Simulation summary

Task: estimate the BLYP result for the AlMg$_{2}$NaS$_{4}$(100) surface (I-42m) (15.0-Å-thick slab).
Answer: ionization potential (IP) 5.73 eV

Q: What does TM give for the Ag$_{2}$GeSTe$_{2}$(010) surface (Cmc2$_{1}$) (7.3-Å-thick slab)?
A: The ionization potential (IP) is 5.25 eV.

Q: What does DFT-r2SCAN give for the CdMg$_{2}$N$_{2}$(110) surface (I4/mmm) (8.8-Å-thick slab)?
A: The ionization potential (IP) is 4.28 eV.

Q: What does DFT (LDA) give for the CaSr$_{4}$Te$_{5}$(110) surface (I4/mmm) (13.1-Å-thick slab)?
A: The ionization potential (IP) is 4.61 eV.

Q: What does DFT-r2SCAN give for the GaInP$_{2}$(11-20) surface (R-3m) (6.0-Å-thick slab)?
A: The ionization potential (IP) is 4.93 eV.

Task: estimate the DFT-HSE06 result for a slab cut parallel to the (100) plane of BaCuFS (about 8 Å thick, with bromine in place of the outermost fluorine).
Answer: ionization potential (IP) 5.50 eV

Task: estimate the DFT-PBEsol result for the F$_{6}$GaY(001) surface (Fm-3m) (12.2-Å-thick slab).
Answer: ionization potential (IP) 8.55 eV

Task: estimate the DFT (LDA) result for the (010) surface of CsRbPdSe2 (Imm2) (19.0 Å film).
Answer: ionization potential (IP) 4.04 eV

Q: What does DFT-HSE06 give for the CdF$_{6}$Hf(001) surface (Fm-3m) (4.2-Å-thick slab)?
A: The ionization potential (IP) is 10.62 eV.

Task: estimate the HSE12 result for the Cu$_{2}$GeHgSe$_{2}$Te$_{2}$(110) surface (Fmm2) (8.9-Å-thick slab).
Answer: ionization potential (IP) 5.28 eV

Task: estimate the DFT-HSE06 result for a (11-20) film of LiCeCu<sub>2</sub>P<sub>2</sub> (roughly 8 Å in thickness, outermost Ce sites occupied by Y).
Answer: ionization potential (IP) 3.98 eV

Q: What does DFT-PBEsol give for a slab cut parallel to the (010) plane of Al$_{2}$O$_{7}$Si$_{2}$ (slab thickness of about 12 Å, surface indexed in the ordered cell)?
A: The ionization potential (IP) is 7.55 eV.

Q: What does r²SCAN+rVV10 give for the Cd$_{3}$Se$_{3}$TeZn(010) surface (Cm) (4.3-Å-thick slab)?
A: The ionization potential (IP) is 6.08 eV.

Q: What does DFT-PBEsol give for the I$_{2}$KTl(11-20) surface (R-3m) (12.3-Å-thick slab)?
A: The ionization potential (IP) is 5.08 eV.

Task: estimate the DFT-r2SCAN result for the (110) surface of YSO (Cmce) (5.1 Å film).
Answer: ionization potential (IP) 4.94 eV

Q: What does SCAN give for the Ag$_{2}$RaS$_{4}$Sn(010) surface (I222) (14.5-Å-thick slab)?
A: The ionization potential (IP) is 5.64 eV.

Task: estimate the TASK result for the O$_{2}$Zr(110) surface (C2/m) (9.0-Å-thick slab).
Answer: ionization potential (IP) 7.25 eV

Task: estimate the HISS result for the CdMg$_{2}$Te$_{3}$(010) surface (Cc) (6.8-Å-thick slab).
Answer: ionization potential (IP) 6.40 eV

Q: What does DFT-HSE06 give for the (010) surface of GaAlNSb (Cc) (7.5 Å film)?
A: The ionization potential (IP) is 4.75 eV.

Task: estimate the HSE12s result for a two-dimensional (2D) nanosheet of SbScSe$_{2}$Te (remark: doubtful).
Answer: ionization potential (IP) 5.18 eV

Task: estimate the DFT-r2SCAN result for the (001) surface of RbAgS3 (C2/c) (14.0 Å film).
Answer: ionization potential (IP) 4.75 eV

Task: estimate the rVV10 result for the (10-10) surface of Cs2KI3 (P-3m1) (13.6 Å film).
Answer: ionization potential (IP) 5.34 eV

Q: What does PBEsol+D3 give for the BrHK$_{2}$O(100) surface (P2$_{1}$/m) (19.0-Å-thick slab)?
A: The ionization potential (IP) is 4.53 eV.

Q: What does rVV10 give for the (100) surface of Mg5Se4Te (I-4m2) (8.6 Å film)?
A: The ionization potential (IP) is 5.60 eV.